Simulation summary

Within HSE06-D3(BJ)//r²SCAN+rVV10, the reaction Ga-N-H* + Ti(NMe2)4 → Ga-N-Ti(NMe2)3* + HNMe2 (next cycle's ligand exchange; following N-H* + GaMe3 → N-GaMe2* + CH4 and then N-GaMe2* + NH3 → N-GaMe(NH2)* + CH4 and then N-GaMe(NH2)* + NH3 → N-Ga(NH2)2* + CH4; the grafted Ga is bonded to one N and one NH2 of the surface) on (0001) face of β-Si3N4 bearing 6.0 NH2 and 6.0 NH per 100 Å² (periodic cell with a 1.50 nm² cross section) (remark: not checked against measurements) is found to have an adsorption energy prior to reaction (negative values indicate binding) of -0.89 eV, a final-state energy with the by-product desorbed, referenced to the isolated reactants of -0.39 eV, an energy of reaction ΔEr at the most favourable site studied (reactants and products both separated) of -0.72 eV, an energy of the adsorbed products relative to the separated reactants, prior to desorption of -0.63 eV and a volatile by-product desorption energy of 0.24 eV.